Computed values

Calculations on monoclinic LaAg3Au [No. 11] with r2SCAN yield a mean Bader charge on lanthanum atoms of 1.60 e, a mean Bader charge on silver atoms of -0.23 e and a mean Bader charge on gold atoms of -0.90 e.
With r2SCAN+rVV10, we obtain for monoclinic C16H13ClO2 [No. 4] a mean Bader charge on carbon atoms of 0.08 e, a mean Bader charge on hydrogen atoms of 0.11 e, a mean Bader charge on oxygen atoms of -1.18 e and a mean Bader charge on chlorine atoms of -0.27 e.
With r2SCAN+rVV10, we obtain for monoclinic Ca4PI5 [No. 12] a mean Bader charge on calcium atoms of 1.49 e, a mean Bader charge on phosphorus atoms of -2.06 e and a mean Bader charge on iodine atoms of -0.78 e.
With r2SCAN+U+rVV10, we obtain for monoclinic WF5 [No. 15] a mean Bader charge on tungsten atoms of 3.19 e and a mean Bader charge on fluorine atoms of -0.64 e.
With r2SCAN, we obtain for monoclinic Ag4SiS4 [No. 5] a mean Bader charge on silver atoms of 0.43 e, a mean Bader charge on silicon atoms of 2.65 e and a mean Bader charge on sulfur atoms of -1.09 e.
Calculations on cubic Ba2Sr6Ni [No. 225] with r2SCAN yield a mean Bader charge on barium atoms of 0.43 e, a mean Bader charge on strontium atoms of 0.31 e and a mean Bader charge on nickel atoms of -2.74 e.
With r2SCAN, we obtain for orthorhombic Sr2CuTiS5 [No. 36] a mean Bader charge on strontium atoms of 1.53 e, a mean Bader charge on copper atoms of 0.60 e, a mean Bader charge on titanium atoms of 1.88 e and a mean Bader charge on sulfur atoms of -1.11 e.
Calculations on rhombohedral CdO [No. 160] with r2SCAN yield a mean Bader charge on cadmium atoms of 1.21 e and a mean Bader charge on oxygen atoms of -1.21 e.
With r2SCAN, we obtain for monoclinic ordered Sr0.2Ca0.8S [No. 12] a mean Bader charge on strontium atoms of 1.51 e, a mean Bader charge on calcium atoms of 1.53 e and a mean Bader charge on sulfur atoms of -1.52 e.
With r2SCAN, we obtain for tetragonal EuAu2Si2 [No. 139] a mean Bader charge on europium atoms of 1.42 e, a mean Bader charge on gold atoms of -0.85 e and a mean Bader charge on silicon atoms of 0.14 e.
With r2SCAN, we obtain for cubic Ba2Sr6RhPt [No. 225] a mean Bader charge on barium atoms of 0.29 e, a mean Bader charge on strontium atoms of 0.95 e, a mean Bader charge on rhodium atoms of -3.04 e and a mean Bader charge on platinum atoms of -2.72 e.
Calculations on Ti6FeAl2 [P-62m] with r2SCAN yield a mean Bader charge on titanium atoms of 0.89 e, a mean Bader charge on iron atoms of -2.30 e and a mean Bader charge on aluminum atoms of -1.52 e.
With r2SCAN, we obtain for Cr2NiB2 [P4/mbm] a mean Bader charge on chromium atoms of 0.97 e, a mean Bader charge on nickel atoms of -0.30 e and a mean Bader charge on boron atoms of -0.82 e.
Calculations on C10H8CdClN3O2 [P-1] with r2SCAN+rVV10 yield a mean Bader charge on cadmium atoms of 1.28 e, a mean Bader charge on carbon atoms of 0.40 e, a mean Bader charge on oxygen atoms of -1.26 e, a mean Bader charge on nitrogen atoms of -0.98 e, a mean Bader charge on hydrogen atoms of 0.11 e and a mean Bader charge on chlorine atoms of -0.67 e.
With r2SCAN, we obtain for orthorhombic Sc5Hf3 [No. 25] a mean Bader charge on scandium atoms of 0.61 e and a mean Bader charge on hafnium atoms of -0.84 e.
Calculations on triclinic C15H12ClF2N3O3 [No. 2] with r2SCAN+rVV10 yield a mean Bader charge on carbon atoms of 0.54 e, a mean Bader charge on hydrogen atoms of 0.07 e, a mean Bader charge on oxygen atoms of -1.19 e, a mean Bader charge on nitrogen atoms of -1.29 e, a mean Bader charge on chlorine atoms of -0.19 e and a mean Bader charge on fluorine atoms of -0.67 e.